compound, symmetry, case, experiment, functional, remark, E_surf [J/m2]
Li2O, Fm-3m, "(111) surface, 10.6 Å film", -, WC, doubtful: it includes the strain energy of another functional's geometry, 0.59
monoclinic TiWGe₂Si₂ (100), #5, slab thickness = 4.2 Å, -, r2SCAN meta-GGA, doubtful: it includes the strain energy of another functional's geometry, 1.44
cuprite-type Ag₂O (111), -, slab thickness = 8.1 Å, -, GGA-PBEsol, -, 0.60
orthorhombic PtNiSi₂ (010), #26, slab thickness = 11.7 Å, -, SevenNet-0 (machine-learned potential), -, 1.61
trigonal Al₆SbAs₅ (10-10), #157, slab thickness = 18.3 Å, -, GGA-PBE, doubtful: it includes the strain energy of another functional's geometry, 0.67
fcc Ag (111), -, slab thickness = 12.0 Å, Ag (Fm-3m): mean surface energy 1.14 J/m² (crystal-vapor), GGA-PBE, -, 0.75
orthorhombic RuVO₄ (010), #65, slab thickness = 9.9 Å, -, PET-MAD-S 1.6 (machine-learned potential), -, 0.88
K2PtS2, Immm, "(010) surface, 10.3 Å film", -, PET-OMat-S (machine-learned potential), -, 0.46
orthorhombic TaNbBi₂ (010), #44, slab thickness = 5.8 Å, -, DFT-LDA, doubtful: it includes the strain energy of another functional's geometry, 1.25
SrAl4, I4/mmm, "(100) surface, 6.6 Å film", -, GGA-PBE, doubtful: it includes the strain energy of another functional's geometry, 0.90
tetragonal NbP (110), #109, slab thickness = 4.7 Å, -, r2SCAN meta-GGA, -, 2.09
cubic TaTi (110), #221, slab thickness = 11.6 Å, -, PW91, doubtful: it includes the strain energy of another functional's geometry, 1.92
monoclinic MgZnO₂ (010), #12, slab thickness = 6.0 Å, -, r2SCAN meta-GGA, -, 1.99
B1 LiF (110), -, slab thickness = 4.3 Å, LiF (Fm-3m): surface energy 0.34 J/m² (single crystal), GGA-PBEsol, -, 0.89
rock salt NaCl (110), -, slab thickness = 10.0 Å, NaCl (Fm-3m): surface energy 0.3 J/m² (single crystal), DFT-LDA, doubtful: it includes the strain energy of another functional's geometry, 0.42
NaCl-type LiBr (001), -, slab thickness = 13.5 Å, -, SCAN, doubtful: it includes the strain energy of another functional's geometry, 0.16
FeNiB2, Amm2, "(010) surface, 8.6 Å film", -, GGA-PBEsol, -, 3.32
cubic Li₂PdIn (110), #216, slab thickness = 8.9 Å, -, DFT-LDA, -, 1.16
tetragonal BaMn₂P₂ (101), #139, slab thickness = 7.3 Å, -, PET-OMat-S (machine-learned potential), -, 1.07
trigonal PtTe₂ (10-10), #164, slab thickness = 3.5 Å, -, SevenNet-l3i5 (machine-learned potential), -, 0.23
monoclinic ScInN₂ (100), #12, slab thickness = 6.9 Å, -, GGA-PBEsol, -, 1.03
monoclinic SrSO₃ (010), #11, slab thickness = 7.9 Å, -, MACE-MPA-0 (machine-learned potential), -, 0.53
orthorhombic HfTiSi (001), #63, slab thickness = 4.3 Å, -, GGA-PBEsol, -, 1.56
rhombohedral In₂CN (11-20), #166, slab thickness = 5.0 Å, -, PET-OMAD-S (machine-learned potential), -, 1.33